Computed values

r2SCAN run on LiTiPtIn in F-43m finished: calculated density = 9.45 g/cc, decomposition energy (negative if stable) = 194 meV/atom, cohesive energy per atom = 4.14 eV per atom, DOS at EF = 0.60 per eV per atom
r2SCAN+rVV10 run on Li2GeSe3 in Cmc21 finished: calculated density = 3.85 g/cc, decomposition energy (negative if stable) = 23 meV/atom, cohesive energy per atom = 3.43 eV per atom